Simulation summary

We ran rev-vdW-DF2 on Al(CH3)3(ads) on (CH3)3CN-precovered Mo(110) with a (CH3)3CN areal density of 2.9 × 10^14 cm⁻² (surface cell area 1.75 nm²) (remark: an adsorbed state may be short-lived) and found that its net Bader charge on the adsorbate is -0.20 e, its work function change on adsorption is -0.02 eV and its highest harmonic wavenumber of the adsorbate is 3038 cm-1.
When HCOO adsorbed on a (211) iridium surface already carrying 1.6 acetylacetonate groups per square nanometer (1.82 nm² cell, acac: acetylacetonate) is calculated with rev-vdW-DF2 (remark: the layer rearranges into a lower form than its reference; the search may have missed a lower arrangement of the layer), the net Bader charge on the adsorbate is -0.54 e, the work function change on adsorption is -0.10 eV and the highest harmonic wavenumber of the adsorbate is 2959 cm-1.
When OOH adsorbed on Ru(0001) precovered with 5.9 CH3 per nm² (1.02 nm² cell) is calculated with rev-vdW-DF2 (remark: an adsorbed state may be short-lived), the net Bader charge on the adsorbate is -0.58 e, the work function change on adsorption is 0.09 eV and the highest harmonic wavenumber of the adsorbate is 3610 cm-1.